| Formula | Symmetry | System | Functional | Result |
|---|---|---|---|---|
| La3InB | #221 | - | PET-OMat-S (machine-learned potential) | G_Hill 17.48 GPa; polycrystalline Young's modulus (Hill) 46.18 GPa; elastic modulus C11 64.20 GPa; elastic modulus C12 32.29 GPa; elastic modulus C44 18.58 GPa; Voigt-Reuss-Hill Poisson ratio ν_VRH 0.321 |
| MgLa2BiO6 | #148 | pressure: 4 GPa | PBEsol | dilatation ΔV/V -3.537 % |